Computed values

At the PBEsol level, RbAg6Sb3 (Cm) shows a density of 6.91 g/cm³ and a states at Fermi level of 0.31 per eV per atom.

According to r²SCAN, LiNiSi (P63/mmc) has a volume of 11 Å³/atom.

At the r2SCAN+rVV10 level, 2H-LiTaS2 shows a shear modulus of 68 GPa and a Young's modulus of 165 GPa.

At the r2SCAN+rVV10 level, InSiI5 (C2/c) shows an energy above competing phases of 34 meV/atom.

At the r²SCAN level, SrTiWO6 (F-43m) shows a net moment of 0.0 μB/atom.

At the r²SCAN level, U2BN2 (I4/mmm) shows a volume of 13 Å³/atom.

At the PBE level, VCrP (P4/nmm) (treated as non-magnetic) shows a volume of 12 Å³/atom.

At the r2SCAN+rVV10 level, BiHg3I3 (R3m) shows a net moment of 0.0 μB/atom.

At the r2SCAN+rVV10 level, FeCl3·2H2O (C2/m) shows an energy of formation of -1.1 eV/atom.

According to r2SCAN+U, ScMoF6 (R-3) has a density of 3.54 g/cm³ and an energy above competing phases of 0 meV/atom.

According to r2SCAN+U+rVV10, α-SrMnO3 (P63/mmc) has a density of 5.49 g/cm³ and an energy above competing phases of -41 meV/atom.

At the PBE level, BiTeBr (P3m1) shows a net moment of 0.0 μB/atom.